At the DFT (PBEsol) level, CaBa2B2Se6 (C2/m) (remark: doubtful) shows a hole mass (harmonic mean over directions) of 0.521 m_e.
At the DFT-LDA level, TlKCl2 (R3m) (remark: doubtful) shows a hole mass (harmonic mean over directions) of 1.494 m_e.
According to HSE06 hybrid DFT, SnPbPo2 (R-3m) (remark: doubtful: the gap is so narrow that the bands may be inverted) has a hole mass (harmonic mean over directions) of 0.066 m_e.
According to r2SCAN meta-GGA, Ba2SrSTeSe (Pm) has a hole mass (harmonic mean over directions) of 0.522 m_e, a shear modulus (Hill average) of 23.30 GPa, a Young's modulus (Hill average) of 58.24 GPa, an energy of mixing from Ba3STeSe and Sr3STeSe in the P2/m structure of 7.723 meV/atom, a Poisson's ratio (Hill average) of 0.250 and a longitudinal speed of sound in a polycrystal of 3.883 km/s.
According to DFT-LDA, In2S5 (C2/m) (remark: doubtful) has a hole mass (harmonic mean over directions) of 1.585 m_e.
At the rVV10 level, Sn5S8Se2 (C2/m) (remark: doubtful) shows a hole mass (harmonic mean over directions) of 0.918 m_e.
At the r2SCAN meta-GGA level, AuRbK3Br2Cl (Pm) (remark: doubtful) shows a hole mass (harmonic mean over directions) of 2.116 m_e.
According to r2SCAN meta-GGA, GaIn3La4O12 (P-1) (remark: doubtful) has a hole mass (harmonic mean over directions) of 1.191 m_e.
According to GFN1-xTB (tight binding), Mo3S2Se4 (Cm) (remark: doubtful: it relaxed to a cell whose proportions differ from the given one's by over 8%) has a hole mass (harmonic mean over directions) of 1.218 m_e.
According to DFT (PBEsol), CaPb2SnTeS3 (Pm) (remark: doubtful: the gap is so narrow that the bands may be inverted) has a hole mass (harmonic mean over directions) of 0.072 m_e.
At the r2SCAN+rVV10 level, Pb4AtI7 (Cm) shows a hole mass (harmonic mean over directions) of 0.879 m_e, a shear modulus (Hill average) of 6.86 GPa, a Young's modulus (Hill average) of 17.73 GPa, an energy of mixing from PbAt2 and PbI2 in the P63mc structure of 0.261 meV/atom and a Poisson's ratio (Hill average) of 0.293.
At the DFT (PBEsol) level, MoCaO4 (P2/c) (remark: doubtful) shows a hole mass (harmonic mean over directions) of 1.938 m_e.
When Sb2Te3 (R-3m) is measured, the hole mass is 0.34 m_e (lower valence band, pocket principal axis m2). At the r2SCAN meta-GGA level, Sb2Te3 (Fdd2) (remark: doubtful: it relaxed to a cell whose proportions differ from the given one's by over 8%) shows a hole mass (harmonic mean over directions) of 0.154 m_e.
According to DFT (PBEsol), Ga2BP3 (Cm) has a hole mass (harmonic mean over directions) of 0.258 m_e, a shear modulus (Hill average) of 70.17 GPa, a Young's modulus (Hill average) of 171.5 GPa, a Poisson's ratio (Hill average) of 0.222 and a Vickers hardness (empirical estimate) of 10.60 GPa.
According to DFT-LDA, spinel MgSc2Se4 (Fd-3m) has a hole mass (harmonic mean over directions) of 0.398 m_e.
At the mBEEF level, HfBaP2O8 (C2/m) (remark: doubtful) shows a hole mass (harmonic mean over directions) of 4.510 m_e.